Simulation summary

formula  space group  case  theory  remark  result
TiN  Fm-3m  open step along [11-2] on the N-ended (111) surface, unreconstructed, one layer high, from the vicinal (7 11 9) surface with terraces 13.4 Å wide, second lowest-energy edge termination in PBEsol at midway chemical potentials, whose least coordinated atom is N with 2 neighbours, stoichiometric, for the N atom with 2 neighbours within 2.53 Å  PBEsol  -  displacement Δz from the ideal bulk site along the outward normal of the vicinal surface -0.22 Å; mean bond strain with respect to the bulk crystal -14.9 %
zinc telluride (ZnTe)  F4̄3m  Mn in an interstitial position (Mnᵢ)  DD-RSH-CAM  -  Mn–Zn nearest-neighbour bond length for charge +2 2.84 Å
hydroxylated α-cristobalite SiO₂(101) (single silanols, 4.9 OH/nm²)  -  C atom (in CHCuO2; bonded to H, 2 O and Cu) of the adsorbed product of the step O-Cu(hfac)* + HCOOH → O-Cu(O2CH)* + Hhfac (earlier: Cu(hfac)2 binds at O-H and loses hfac as Hhfac), coverage 0.61 per nm²  r2SCAN on r2SCAN+rVV10 geometries  the product may have lower forms; less sure, as electrons probably drifted into a level that the hole pulls down  Bader atomic charge q(C) in the core-hole final state, hole charge counted 0.48 e; number of electrons gained by the adsorbate on core-hole formation from Bader analysis, which overestimates the charge transfer 0.27
decomposition of HCOOH* to CHOH* + O* over Ir(211) in the presence of coadsorbed cyclopentadienyl (Cp) at 1.6 nm⁻²  -  1.82 nm² cell  rev-vdW-DF2  not checked against measurements  ΔrE for separately adsorbed species -0.65 eV
amorphous indium zinc oxide with an atomic In:Zn ratio of 2:1  -  Zn atom (neighbours O at 1.94, 1.96, 2.06 and 2.10 Å; nearest metal Zn at 2.93 Å; 3.77 Å from the defect) at interstitial H (charge +1; as a hydroxyl; nearest metals Zn at 2.4 Å, In at 2.5 Å, Zn at 2.5 Å, In at 2.9 Å and Zn at 3.1 Å)  HSE06 ΔSCF on r2SCAN geometries  not checked against measurements; a learned potential made the glass; without the cell's charged background, about 0.2 eV higher per unit of positive charge  Zn 2p BE shift vs. mean Zn BE of the defect-free film 0.29 eV
monoclinic (P21/c) HfO2 with Ca on 3.12% of the cation sites and Mo on 3.12% of the cation sites  -  stress-free, one quasi-random Hf30CaMoO64 cell  HSE06  -  mean static dielectric constant at fixed strain 17.9; ε_min^S (static, smallest principal value) 14.7; intermediate principal static dielectric constant at constant strain 18.5; highest principal static relative permittivity at constant strain 20.4
dissociation of adsorbed MoO₂I₂ into adsorbed MoOI₂ and O on Zn-precovered Mo(110) (14.3 Zn atoms per nm²)  -  1.12 nm² cell  RPBE//rev-vdW-DF2  DFT didn't follow the whole path  ETS − E(gas-phase reactant) 1.12 eV; change in transition-state energy from the clean surface, with both energies relative to the gas 4.76 eV
reaction Ru(cymene)(tmm)* → Ru(cymene)* + tmm* on Ru(0001) precovered with 7.5 CO per nm²  -  1.59 nm² cell, cymene: p-cymene, tmm: trimethylenemethane  harmonic transition-state theory on rev-vdW-DF2  this method missed its lab check on clean surfaces' barriers; the path may rise further; only an estimate, as no saddle converged; may be too fast, as any rise to the separated fragments isn't counted  decadic logarithm of the forward rate coefficient in s⁻¹ at 200 °C 3.5; decadic logarithm of the forward rate coefficient in s⁻¹ at 300 °C 5.0; decadic logarithm of the forward rate coefficient in s⁻¹ at 400 °C 6.0
amorphous indium zinc oxide with an atomic In:Zn ratio of 1:2  -  O atom (bonded to 1 In and 3 Zn; 3.50 Å from the defect) at an O vacancy holding two H (charge +2; as one H on metal and a hydroxyl; the missing O was bonded to 1 In and 3 Zn; nearest metals Zn at 1.9 Å, Zn at 2.0 Å, In at 2.2 Å, Zn at 2.2 Å and Zn at 2.8 Å)  r2SCAN  not checked against measurements; a learned potential made the glass; without the cell's charged background, about 0.2 eV higher per unit of positive charge; with the core hole its sign may differ  initial-state ΔBE(O 1s) vs. the O mean in the defect-free film -0.22 eV; initial-state O 1s core-level shift (CLS) from the same atom's binding energy in the pristine structure -0.04 eV
ordinary Si-N bond near the interface of Si₃N₄ with Si(001)  -  1.7 Å into the amorphous Si3N4 from interface 2, total charge 0, reaction: among the atoms of Si-N + H2, a step that breaks H-H and forms Si-H and N-H  r2SCAN  one path at one site in one model; a more direct path may be much lower; only H's modes are counted; not checked against measurements  change in forward barrier height due to zero-point energy, for hydrogen 0.003 eV; ΔE_ZPE‡ (forward, D) 0.002 eV; ΔE_ZPE,rev (H) -0.114 eV; ΔE_ZPE,rev (D) -0.081 eV; reaction-energy shift from zero-point motion for ¹H 0.117 eV; ΔE_ZPE (reaction, D) 0.083 eV
Be on W's site in amorphous WSi2  -  mean over sites  RPBE on r2SCAN geometries  not checked against measurements; a learned potential made the glass; sites were chosen for an easy hop of the host's atom  barrier to jump into a neighbouring W vacancy 0.73 eV
ordered Hf₀.₅Zr₀.₅O₂  Pc  defect pair of Al substituting for Zr and H in an interstitial position (Al_Zr–Hᵢ), net spin 1 μB at charge -1 and 0 μB at charge -2, in a metastable form at charge -1  HISS + one-dimensional multiphonon theory with HSE06 coupling  one charge is never the lowest (negative U); the host also self-traps holes; near or past the s-wave limit, so it only shows fast capture; depends on where the coupling is taken; such values missed their lab check badly, and real capture can be far faster  direct nonradiative multiphonon hole capture cross section at T = 300 K, initial charge state -2 6.5e-15 cm²
Ag substituting for Al at the Σ5 (310)[001] symmetric tilt grain boundary in θ-CuAl2  -  one solute atom per 0.91 nm²  PBEsol  not checked against measurements  change in Griffith work of interfacial separation per solute atom (Rice-Wang, negative if embrittling), solute at the energetically preferred site on either fracture surface -0.07 eV
shorted metal-ferroelectric-metal structure of Pca2_1 HfO₂(001) with Ti-terminated TiN(111) as top and bottom electrodes  -  8 cation planes thick, rock-salt TiN strained to fit the film, abrupt single-domain model, polarization counted from cubic fluorite, polarized from bottom to top, with one O moved from the film's outermost layer into the electrode at the top interface, one per 79 Å², neutral cell  r2SCAN+rVV10  this method missed its lab check; an electrode reconstructed; the defect may be spread over several sites  reaction energy for oxygen transfer from the film into the electrode 0.11 eV
α-Al₂O₃(0001) slab with a fluorinated surface holding 10.2 F per nm²  -  reaction Al* + 3 F* + 3 NH3(g) → Al vacancy + Al(NH2)3(g) + 3 HF(g) at a top Al atom (originally bonded to 3 F and 3 O), in a rebuilt form of the surface, 1.37 nm² cell  ωB97M-V//r2SCAN+rVV10  r2SCAN+rVV10 missed its lab check on which materials etch; the surface has many rebuilt forms, and lower ones may exist  overall reaction energy per removed atom 7.59 eV
a-In-Sn-O (In:Sn = 9:1) containing an H_i defect  -  mean over O sites bonded to 3 In  r2SCAN  a learned potential made the glass; not checked against measurements  relative energy with respect to the average oxygen site, charge +1 -0.31 eV
IGZO (InGaZnO₄)  -  O knock-on, layered, Ga/Zn-ordered structure, axes b < a < c, bonded to 2 Ga and 2 Zn, 182-atom cell at 0 K, kicked along [0.39 -1 -0.17], 62° from pointing at a bonded neighbour, on a line that passes 0.5 Å from the O atom 4.2 Å ahead  r2SCAN molecular dynamics  this method missed its lab check in oxides; may be off, as a trajectory didn't conserve energy well; may depend on the k-points and the cell's size; from the kinematics of one head-on collision with a free atom  minimum hydrogen ion kinetic energy to reach the recoil threshold for any stable defect 61.4 eV; minimum helium ion kinetic energy to reach the recoil threshold for any stable defect 21.4 eV; minimum boron ion kinetic energy to reach the recoil threshold for any stable defect 14.2 eV; minimum fluorine ion kinetic energy to reach the recoil threshold for any stable defect 13.8 eV; minimum argon ion kinetic energy to reach the recoil threshold for any stable defect 16.8 eV; minimum arsenic ion kinetic energy to reach the recoil threshold for any stable defect 23.6 eV
2H-aluminum nitride  -  defect pair of B substituting for Al and C substituting for N (B_Al–C_N), charge +2, spin 1/2, about Cs symmetry, nucleus: N with 1 B at 1.51 Å and 3 Al at 1.92 to 2.00 Å, 2.57 Å from the atom with the most spin, mean of 2 alike  HSE06  -  ¹⁴N A-tensor eigenvalue of smallest magnitude 4.10 MHz; principal component of A(¹⁴N) with the second-largest magnitude 4.16 MHz; largest-magnitude principal component of the nitrogen-14 hyperfine interaction 8.43 MHz; part of the ¹⁴N hyperfine constant a_iso due to core-electron spin polarization -1.22 MHz
hydroxylated (1̄11) surface of monoclinic HfO₂ (2.3 terminal OH/nm², 2.3 bridging OH/nm², 2.3 H₂O/nm²)  -  surface O atom (bonded to 2 Hf, and to Hf of the adsorbate; 1.0 Å below the adsorbate-free surface's top heavy atom) beside reacted Hf(NMe2)4 (split into C6H19HfN3 (with H from the slab, on Hf and O) and C2H7N (with H from the slab, with no bond to the surface)), coverage 0.76 per nm²  r2SCAN on r2SCAN+rVV10 geometries  other products may be lower  net Bader charge of the oxygen atom in the ground state -1.28 e; Bader atomic charge q(O) in the core-hole final state, hole charge counted -0.78 e
MoBr₄···SiH₂Cl₂ precursor complex on the gas-phase silylation pathway to Mo(SiHCl₂)Br₃ + HBr  -  triplet  r2SCAN-D4//ωB97X-D3(BJ)  not checked against measurements  enthalpy minus the summed enthalpies of the isolated reactants, all at 298 K -3.3 kJ mol⁻¹
wet-etch reaction in which aqueous OH⁻ breaks the Si-Si bond of silicon modeled as a SiF₃-SiH₂F cluster  -  3 further explicit waters, etchant at 1 mol/L, an alternative to the lowest path found, associative path  PBE0-D3(BJ)/SMD//B3LYP-D4  this method missed its lab check; rough, as a constrained structure stands in for a saddle  effective activation Gibbs energy at 25 °C (maximum rise above the lowest preceding minimum, reactants included) 83.0 kJ mol⁻¹
4H-silicon carbide  -  defect pair of Al substituting for Si and O substituting for C (Al_Si–O_C), 4H polytype, charge 0, spin 1/2, on the hexagonal site of C and the quasi-cubic site of Si, about C1 symmetry, nucleus: Al with 1 O at 1.94 Å and 3 C at 1.95 to 1.97 Å, part of the defect, 3.31 Å from the atom with the most spin  r2SCAN on HSE06 geometries  the isotropic part lacks core polarization  isotropic ²⁷Al HFCC 3.03 MHz; axial part b of the aluminum-27 hyperfine interaction (A∥ = A_iso + 2b) 1.56 MHz
β-Si3N4  P63/m  Pd on Si's site, charge 0, spin 1, about C1 symmetry, nucleus: N with 2 Si at 1.69 Å and 1 Pd at 1.95 Å, 1.95 Å from the atom with the most spin  DD-PBE0 on HSE06 geometries  the ground state is unsure; the sign means little, as η is near 1  ¹⁴N NQCC -2.15 MHz
alpha-gallium oxide  -  P substituting for O (P_O), charge +5, P relaxed off the site, like an interstitial beside a vacancy, no free-carrier scattering, averaged over directions  PBEsol (partly with r2SCAN force constants) + T-matrix and Boltzmann transport  the same calculation in r2SCAN missed its lab check on dopants that give free carriers; the defect's scattering is probably a little low  n_defect for a 10% reduction in κL at 300 K 1.2e+19 cm⁻³; n_defect for a 50% reduction in κL at 300 K 1.9e+20 cm⁻³